Calculated properties

tetragonal GePdSi (space group P4/nmm) | MACE-MPA-0 (machine-learned potential) | energy of formation: 0.01 eV per atom
rock-salt cadmium selenide | PET-OMat-S (machine-learned potential) | energy of formation: -0.48 eV per atom [lab value: CdSe (α, P63mc): formation enthalpy -0.7079 eV/atom (298.15 K, emf)]
trigonal intermetallic Al2Cu (space group P-3m1) | SevenNet-l3i5 (machine-learned potential) | energy of formation: -0.08 eV per atom [lab value: Al2Cu (θ, I4/mcm): formation enthalpy -40.2 kJ/mol]
orthorhombic intermetallic TaW3 (space group Cmmm) | DFT-LDA | energy of formation: -0.07 eV per atom
tetragonal VTaNbC3 (vanadium tantalum niobium carbide) (space group I4mm) | PET-OMAD-S (machine-learned potential) | energy of formation: -0.58 eV per atom
TaNbMo2 (space group Cmm2) | GGA-PBEsol | energy of formation: -0.07 eV per atom
CaCd2Sb2 (space group P-3m1) | AM05 | energy of formation: -0.43 eV per atom
MoNb2N3 (space group P-6m2) | r²SCAN | energy of formation: -1.01 eV per atom
MgCdZnTe3 (space group P3m1) | DFT-LDA | energy of formation: -0.51 eV per atom
MgPbSnSe3 (space group P3m1) | PET-OMAD-S (machine-learned potential) | energy of formation: -0.72 eV per atom
CdGeN2 (space group R-3m) | PBE+D3(BJ) | energy of formation: 0.11 eV per atom
tetragonal BaAuSF (space group P4/nmm) | GGA-PBEsol | energy of formation: -1.94 eV per atom
hexagonal Zr2TaNbN4 (zirconium tantalum niobium nitride) (space group P-6m2) | MACE-MPA-0 (machine-learned potential) | energy of formation: -1.41 eV per atom
trigonal HfNbN (hafnium niobium nitride) (space group P3m1) | MACE-MPA-0 (machine-learned potential) | energy of formation: -1.12 eV per atom
tetragonal intermetallic Ti2RuAl (space group P4/mmm) | GGA-PBE (remark: doubtful: it includes the strain energy of another functional's geometry) | energy of formation: -0.49 eV per atom
trigonal ScInGaN3 (scandium indium gallium nitride) (space group P3m1) | PW91 (remark: doubtful: it includes the strain energy of another functional's geometry) | energy of formation: -0.52 eV per atom
trigonal TiTaCN (space group P3m1) | WC (remark: doubtful: it includes the strain energy of another functional's geometry) | energy of formation: -1.28 eV per atom
cubic intermetallic NbCu2Al (space group Fm-3m) | PET-OMAD-S (machine-learned potential) | energy of formation: -0.07 eV per atom
trigonal CdZnSSe (space group P3m1) | r2SCAN+D3(BJ) | energy of formation: -0.80 eV per atom
tetragonal intermetallic Ca2Bi (space group I4/mmm) | revTPSS | energy of formation: -0.81 eV per atom
tetragonal V3HfCN3 (space group P4mm) | r²SCAN (remark: doubtful: it includes the strain energy of another functional's geometry) | energy of formation: -1.17 eV per atom
hexagonal TaNbP2 (tantalum niobium phosphide) (space group P-6m2) | vdW-DF-C09 | energy of formation: -1.03 eV per atom
hexagonal TiTa2N3 (titanium tantalum nitride) (space group P-6m2) | GGA-PBEsol | energy of formation: -1.43 eV per atom
cubic intermetallic PtCu2Al (space group Fm-3m) | r²SCAN | energy of formation: -0.37 eV per atom